An oxygen substitutional on nitrogen adjacent to a hydrogen interstitial in α-GaN (overall spin moment 1 μB when the defect charge is +1, 0 μB when it is 0, metastable arrangement when it is +1) was studied in DFT-HSE06 (remark: one charge is never the lowest (negative U); the pair isn't bound at some charges; such values missed their lab check), where its Franck–Condon relaxation energy in charge state +1 after a vertical transition from charge state 0 equals 0.91 eV, its Huang-Rhys parameter for charge state +1, from the relaxed geometry of charge state 0 equals 22, its ħΩ (charge +1, +1/0 configuration coordinate) equals 38 meV, its Franck–Condon relaxation energy in charge state 0 after a vertical transition from charge state +1 equals 1.23 eV, its Huang-Rhys parameter for charge state 0, from the relaxed geometry of charge state +1 equals 25 and its ħΩ (charge 0, +1/0 configuration coordinate) equals 47 meV. Within DD-r²SCAN, a sulfur substitutional on oxygen adjacent to a vacancy on the gallium sublattice in beta-Ga2O3 (with the Ga site 4-coordinated by O (⟨d⟩ = 1.84 Å) and the O site 3-coordinated by Ga (⟨d⟩ = 1.91 Å), net spin moment 1 μ_B at q = -2, 0 μ_B at q = -3) (remark: one charge is never the lowest (negative U); such values missed their lab check) is found to have a Franck–Condon relaxation energy in charge state -2 after a vertical transition from charge state -3 of 1.03 eV, a Huang-Rhys parameter for charge state -2, from the relaxed geometry of charge state -3 of 26, a ħΩ (charge -2, -2/-3 configuration coordinate) of 33 meV, a Franck–Condon relaxation energy in charge state -3 after a vertical transition from charge state -2 of 1.03 eV, a Huang-Rhys parameter for charge state -3, from the relaxed geometry of charge state -2 of 26 and a ħΩ (charge -3, -2/-3 configuration coordinate) of 33 meV. An iron substitutional on titanium in anatase O2Ti (I41/amd, tetragonal) (N↑ − N↓ equivalent to 4 μB at q = +2 and 3 μB at q = +1) was studied in DD-r²SCAN (remark: the same atoms are lower as another defect; the spin is unsure; such values missed their lab check), where its Franck–Condon relaxation energy in charge state +2 after a vertical transition from charge state +1 equals 1.00 eV, its Huang-Rhys parameter for charge state +2, from the relaxed geometry of charge state +1 equals 22, its ħΩ (charge +2, +2/+1 configuration coordinate) equals 38 meV, its Franck–Condon relaxation energy in charge state +1 after a vertical transition from charge state +2 equals 1.23 eV, its Huang-Rhys parameter for charge state +1, from the relaxed geometry of charge state +2 equals 24 and its ħΩ (charge +1, +2/+1 configuration coordinate) equals 45 meV. A carbon substitutional on silicon adjacent to a titanium substitutional on silicon in beta-N4Si3 (overall spin moment 0 μB when the defect charge is -2, 1 μB when it is -3, metastable arrangement when it is -3) was studied in DFT-HSE06 (remark: the spin is unsure; such values missed their lab check), where its Franck–Condon relaxation energy in charge state -2 after a vertical transition from charge state -3 equals 0.74 eV, its Huang-Rhys parameter for charge state -2, from the relaxed geometry of charge state -3 equals 13, its ħΩ (charge -2, -2/-3 configuration coordinate) equals 47 meV, its Franck–Condon relaxation energy in charge state -3 after a vertical transition from charge state -2 equals 0.73 eV, its Huang-Rhys parameter for charge state -3, from the relaxed geometry of charge state -2 equals 13 and its ħΩ (charge -3, -2/-3 configuration coordinate) equals 46 meV. Hg on Mg's site in MgO (Fm-3m) (net spin 2 μB at charge +2 and 1 μB at charge +1) was studied in DD-r²SCAN (remark: such values missed their lab check), where its Franck–Condon relaxation energy in charge state +2 after a vertical transition from charge state +1 equals 1.05 eV, its Huang-Rhys parameter for charge state +2, from the relaxed geometry of charge state +1 equals 16, its ħΩ (charge +2, +2/+1 configuration coordinate) equals 57 meV, its Franck–Condon relaxation energy in charge state +1 after a vertical transition from charge state +2 equals 1.16 eV, its Huang-Rhys parameter for charge state +1, from the relaxed geometry of charge state +2 equals 17 and its ħΩ (charge +1, +2/+1 configuration coordinate) equals 61 meV. A nitrogen substitutional on carbon adjacent to an oxygen substitutional on carbon in 4H-CSi (P63mc, hexagonal) (hexagonal and quasi-cubic C sites, net spin 1 μB at charge 0 and 0 μB at charge -1, metastable configuration at charge 0) was studied in DFT-HSE06 (remark: one charge is never the lowest (negative U); it has rearranged away from the named sites; such values missed their lab check), where its Franck–Condon relaxation energy in charge state 0 after a vertical transition from charge state -1 equals 0.73 eV. Within DFT-HSE06, a native tellurium interstitial in sphalerite-type CdTe (N↑ − N↓ equivalent to 0 μB at q = +2 and 1 μB at q = +1) (remark: the same atoms are lower as another defect; from an extrapolated curve; such values missed their lab check) is found to have a Franck–Condon relaxation energy in charge state +2 after a vertical transition from charge state +1 of 0.76 eV. Within DFT-HSE06, a palladium substitutional on indium in cubic In2O3 (In site, CN = 6 (O), d_avg = 2.18 Å, M = 0 μB (q = +1), 1 μB (q = 0)) (remark: from an extrapolated curve; such values missed their lab check) is found to have a Franck–Condon relaxation energy in charge state 0 after a vertical transition from charge state +1 of 1.20 eV and a Huang-Rhys parameter for charge state 0, from the relaxed geometry of charge state +1 of 29. S on O's site next to a vacancy of O in monoclinic HfO2 (P21/c) (on the O site with 3 Hf neighbours at a mean 2.08 Å and the O site with 3 Hf neighbours at a mean 2.08 Å, net spin 1 μB at charge +3 and 0 μB at charge +2, in a metastable form at charge +3) was studied in DFT-HSE06 (remark: it has rearranged away from the named sites; one charge is never the lowest (negative U); such values missed their lab check), where its Franck–Condon relaxation energy in charge state +3 after a vertical transition from charge state +2 equals 0.98 eV, its Huang-Rhys parameter for charge state +3, from the relaxed geometry of charge state +2 equals 32, its ħΩ (charge +3, +3/+2 configuration coordinate) equals 25 meV, its Franck–Condon relaxation energy in charge state +2 after a vertical transition from charge state +3 equals 1.24 eV, its Huang-Rhys parameter for charge state +2, from the relaxed geometry of charge state +3 equals 38 and its ħΩ (charge +2, +3/+2 configuration coordinate) equals 28 meV. Within DD-r²SCAN, a substitutional zinc dopant in C (Fd-3m, cubic) (N↑ − N↓ equivalent to 3 μB at q = +1 and 2 μB at q = 0) (remark: the spin is unsure; such values missed their lab check) is found to have a Franck–Condon relaxation energy in charge state +1 after a vertical transition from charge state 0 of 0.20 eV, a Huang-Rhys parameter for charge state +1, from the relaxed geometry of charge state 0 of 3.0, a ħΩ (charge +1, +1/0 configuration coordinate) of 69 meV, a Franck–Condon relaxation energy in charge state 0 after a vertical transition from charge state +1 of 0.20 eV, a Huang-Rhys parameter for charge state 0, from the relaxed geometry of charge state +1 of 2.9 and a ħΩ (charge 0, +1/0 configuration coordinate) of 68 meV. Pd on Zr's site in monoclinic ZrO2 (P21/c) (net spin 1 μB at charge -3 and 0 μB at charge -4) was studied in DFT-HSE06 (remark: it has rearranged away from the named sites; a lower electronic state was found; such values missed their lab check), where its Franck–Condon relaxation energy in charge state -3 after a vertical transition from charge state -4 equals 1.83 eV and its Franck–Condon relaxation energy in charge state -4 after a vertical transition from charge state -3 equals 1.72 eV. Within DFT-HSE06, a vacancy on the germanium sublattice adjacent to a hydrogen interstitial in zinc-blende Si0.5Ge0.5 (F-43m, cubic) (ordered compound, not a random alloy, M_tot(q = -1) = 0 μB, M_tot(q = -2) = 1 μB) (remark: the same atoms are lower as another defect; the spin is unsure; such values missed their lab check) is found to have a Franck–Condon relaxation energy in charge state -1 after a vertical transition from charge state -2 of 0.19 eV, a Huang-Rhys parameter for charge state -1, from the relaxed geometry of charge state -2 of 14, a ħΩ (charge -1, -1/-2 configuration coordinate) of 14 meV, a Franck–Condon relaxation energy in charge state -2 after a vertical transition from charge state -1 of 0.14 eV, a Huang-Rhys parameter for charge state -2, from the relaxed geometry of charge state -1 of 13 and a ħΩ (charge -2, -1/-2 configuration coordinate) of 11 meV. A substitutional gold dopant adjacent to a native silicon interstitial in Si-I (overall spin moment 1 μB when the defect charge is 0, 0 μB when it is -1, metastable arrangement when it is -1) was studied in HISS (remark: it has rearranged away from the named sites; one charge is never the lowest (negative U); such values missed their lab check), where its Franck–Condon relaxation energy in charge state 0 after a vertical transition from charge state -1 equals 0.01 eV, its Huang-Rhys parameter for charge state 0, from the relaxed geometry of charge state -1 equals 0.23, its ħΩ (charge 0, 0/-1 configuration coordinate) equals 36 meV, its Franck–Condon relaxation energy in charge state -1 after a vertical transition from charge state 0 equals 0.01 eV, its Huang-Rhys parameter for charge state -1, from the relaxed geometry of charge state 0 equals 0.22 and its ħΩ (charge -1, 0/-1 configuration coordinate) equals 35 meV. A carbon substitutional on oxygen adjacent to a vacancy on the oxygen sublattice in α-quartz O2Si (P3221, trigonal) (overall spin moment 1 μB when the defect charge is +3, 0 μB when it is +2, metastable arrangement when it is +2) was studied in DFT-HSE06 (remark: one charge is never the lowest (negative U); the pair isn't bound at some charges; an unsure charge correction; such values missed their lab check), where its Franck–Condon relaxation energy in charge state +3 after a vertical transition from charge state +2 equals 2.47 eV and its Franck–Condon relaxation energy in charge state +2 after a vertical transition from charge state +3 equals 2.05 eV. Within DFT-HSE06, an iron interstitial in cubic AsGa (overall spin moment 4 μB when the defect charge is +2, 3 μB when it is +1, metastable arrangement when it is +2) (remark: such values missed their lab check) is found to have a Franck–Condon relaxation energy in charge state +2 after a vertical transition from charge state +1 of 0.12 eV, a Huang-Rhys parameter for charge state +2, from the relaxed geometry of charge state +1 of 7.2, a ħΩ (charge +2, +2/+1 configuration coordinate) of 16 meV, a Franck–Condon relaxation energy in charge state +1 after a vertical transition from charge state +2 of 0.13 eV, a Huang-Rhys parameter for charge state +1, from the relaxed geometry of charge state +2 of 7.3 and a ħΩ (charge +1, +2/+1 configuration coordinate) of 16 meV. A zinc substitutional on tin in rutile O2Sn (N↑ − N↓ equivalent to 2 μB at q = 0 and 1 μB at q = -1) was studied in HISS (remark: the same atoms are lower as another defect; such values missed their lab check), where its Franck–Condon relaxation energy in charge state 0 after a vertical transition from charge state -1 equals 1.40 eV, its Huang-Rhys parameter for charge state 0, from the relaxed geometry of charge state -1 equals 45, its ħΩ (charge 0, 0/-1 configuration coordinate) equals 27 meV, its Franck–Condon relaxation energy in charge state -1 after a vertical transition from charge state 0 equals 1.45 eV, its Huang-Rhys parameter for charge state -1, from the relaxed geometry of charge state 0 equals 43 and its ħΩ (charge -1, 0/-1 configuration coordinate) equals 30 meV. A silver substitutional on zinc adjacent to a vacancy on the oxygen sublattice in wurtzite OZn (P63mc, hexagonal) (N↑ − N↓ equivalent to 1 μB at q = +2 and 0 μB at q = +1) was studied in HISS (remark: such values missed their lab check), where its Franck–Condon relaxation energy in charge state +2 after a vertical transition from charge state +1 equals 0.94 eV, its Huang-Rhys parameter for charge state +2, from the relaxed geometry of charge state +1 equals 57, its ħΩ (charge +2, +2/+1 configuration coordinate) equals 13 meV, its Franck–Condon relaxation energy in charge state +1 after a vertical transition from charge state +2 equals 1.09 eV, its Huang-Rhys parameter for charge state +1, from the relaxed geometry of charge state +2 equals 62 and its ħΩ (charge +1, +2/+1 configuration coordinate) equals 15 meV. Within DD-r²SCAN, a boron-on-nitrogen antisite defect in h-BN (P63/mmc, hexagonal) (N↑ − N↓ equivalent to 1 μB at q = +1 and 0 μB at q = 0) (remark: such values missed their lab check) is found to have a Franck–Condon relaxation energy in charge state +1 after a vertical transition from charge state 0 of 0.71 eV and a Franck–Condon relaxation energy in charge state 0 after a vertical transition from charge state +1 of 1.64 eV. Within HISS, a chlorine substitutional on oxygen in cubic O3Y2 (Ia-3, cubic) (N↑ − N↓ equivalent to 0 μB at q = +1 and 1 μB at q = 0) (remark: from an extrapolated curve; such values missed their lab check) is found to have a Franck–Condon relaxation energy in charge state 0 after a vertical transition from charge state +1 of 1.30 eV and a Huang-Rhys parameter for charge state 0, from the relaxed geometry of charge state +1 of 33. Zn on Hf's site in HfSiO4 (I41/amd) (net spin 1 μB at charge +1 and 0 μB at charge 0) was studied in DFT-r2SCAN (remark: the same atoms are lower as another defect; the spin is unsure; one charge would lose its carrier to a band; from an extrapolated curve; such values missed their lab check), where its Franck–Condon relaxation energy in charge state +1 after a vertical transition from charge state 0 equals 0.35 eV and its Huang-Rhys parameter for charge state +1, from the relaxed geometry of charge state 0 equals 5.0. A fluorine substitutional on oxygen adjacent to a hydrogen interstitial in ordered Hf0.5Zr0.5O2 (Pc, monoclinic) (at an O site coordinated by 1 Hf and 2 Zr (mean distance 2.11 Å), magnetic moment 1 μB in charge state -1 and 0 μB in charge state -2) was studied in DD-r²SCAN (remark: one charge is never the lowest (negative U); from an extrapolated curve; such values missed their lab check), where its Franck–Condon relaxation energy in charge state -2 after a vertical transition from charge state -1 equals 2.29 eV. C on Al's site in wurtzite AlN (P63mc) (net spin 1 μB at charge +2 and 0 μB at charge +1) was studied in HISS (remark: such values missed their lab check), where its Franck–Condon relaxation energy in charge state +1 after a vertical transition from charge state +2 equals 1.42 eV. Within DD-r²SCAN, a silicon substitutional on gallium adjacent to a fluorine interstitial in GaInO4Zn (P2/m, monoclinic) (cation-ordered structure, total magnetic moment 2 μB for q = +2 and 1 μB for q = +1) (remark: the same atoms are lower as another defect; the pair isn't bound at some charges; such values missed their lab check) is found to have a Franck–Condon relaxation energy in charge state +2 after a vertical transition from charge state +1 of 1.15 eV, a Huang-Rhys parameter for charge state +2, from the relaxed geometry of charge state +1 of 39, a ħΩ (charge +2, +2/+1 configuration coordinate) of 25 meV, a Franck–Condon relaxation energy in charge state +1 after a vertical transition from charge state +2 of 1.41 eV, a Huang-Rhys parameter for charge state +1, from the relaxed geometry of charge state +2 of 41 and a ħΩ (charge +1, +2/+1 configuration coordinate) of 31 meV. Within HISS, a vacancy of Al in rhombohedral LaAlO3 (R-3c) (net spin 2 μB at charge +1 and 1 μB at charge 0, in a metastable form at charge 0) (remark: the same atoms are lower as another defect; such values missed their lab check) is found to have a Franck–Condon relaxation energy in charge state +1 after a vertical transition from charge state 0 of 1.34 eV, a Huang-Rhys parameter for charge state +1, from the relaxed geometry of charge state 0 of 45, a ħΩ (charge +1, +1/0 configuration coordinate) of 25 meV, a Franck–Condon relaxation energy in charge state 0 after a vertical transition from charge state +1 of 1.66 eV, a Huang-Rhys parameter for charge state 0, from the relaxed geometry of charge state +1 of 53 and a ħΩ (charge 0, +1/0 configuration coordinate) of 27 meV. A fluorine substitutional on oxygen in C-type O3Sc2 (N↑ − N↓ equivalent to 1 μB at q = 0 and 0 μB at q = -1) was studied in HISS (remark: such values missed their lab check), where its Franck–Condon relaxation energy in charge state 0 after a vertical transition from charge state -1 equals 1.08 eV, its Huang-Rhys parameter for charge state 0, from the relaxed geometry of charge state -1 equals 22, its ħΩ (charge 0, 0/-1 configuration coordinate) equals 42 meV, its Franck–Condon relaxation energy in charge state -1 after a vertical transition from charge state 0 equals 0.95 eV, its Huang-Rhys parameter for charge state -1, from the relaxed geometry of charge state 0 equals 19 and its ħΩ (charge -1, 0/-1 configuration coordinate) equals 42 meV. Within HISS, a hydrogen interstitial in zinc-blende GaP (F-43m, cubic) (overall spin moment 1 μB when the defect charge is 0, 0 μB when it is -1, metastable arrangement when it is 0) (remark: one charge is never the lowest (negative U); such values missed their lab check) is found to have a Franck–Condon relaxation energy in charge state 0 after a vertical transition from charge state -1 of 0.66 eV, a Huang-Rhys parameter for charge state 0, from the relaxed geometry of charge state -1 of 34, a ħΩ (charge 0, 0/-1 configuration coordinate) of 19 meV, a Franck–Condon relaxation energy in charge state -1 after a vertical transition from charge state 0 of 0.49 eV, a Huang-Rhys parameter for charge state -1, from the relaxed geometry of charge state 0 of 21 and a ħΩ (charge -1, 0/-1 configuration coordinate) of 22 meV. A silver substitutional on aluminum in corundum (Al2O3) (N↑ − N↓ equivalent to 0 μB at q = +2 and 1 μB at q = +1) was studied in DFT-HSE06 (remark: such values missed their lab check), where its Franck–Condon relaxation energy in charge state +2 after a vertical transition from charge state +1 equals 0.96 eV, its Huang-Rhys parameter for charge state +2, from the relaxed geometry of charge state +1 equals 13, its ħΩ (charge +2, +2/+1 configuration coordinate) equals 59 meV, its Franck–Condon relaxation energy in charge state +1 after a vertical transition from charge state +2 equals 1.10 eV, its Huang-Rhys parameter for charge state +1, from the relaxed geometry of charge state +2 equals 15 and its ħΩ (charge +1, +2/+1 configuration coordinate) equals 61 meV. Within DFT-HSE06, C on Al's site in AlSb (F-43m) (remark: unreliable, as a larger cell changes the relaxation energy greatly; this method missed its lab check on levels) is found to have a lattice relaxation energy for electron capture by the +1 charge state of 0.11 eV. Within DFT-HSE06, a lanthanum substitutional on zirconium in zircon-type O4SiZr (N↑ − N↓ equivalent to 2 μB at q = +1 and 1 μB at q = 0) (remark: from an extrapolated curve; such values missed their lab check) is found to have a Franck–Condon relaxation energy in charge state +1 after a vertical transition from charge state 0 of 0.78 eV and a Huang-Rhys parameter for charge state +1, from the relaxed geometry of charge state 0 of 18. Within DD-r²SCAN, a phosphorus substitutional on sulfur in zinc-blende SZn (F-43m, cubic) (N↑ − N↓ equivalent to 1 μB at q = +2 and 0 μB at q = +1) (remark: one charge is never the lowest (negative U); from an extrapolated curve; such values missed their lab check) is found to have a Franck–Condon relaxation energy in charge state +2 after a vertical transition from charge state +1 of 0.58 eV and a Huang-Rhys parameter for charge state +2, from the relaxed geometry of charge state +1 of 38.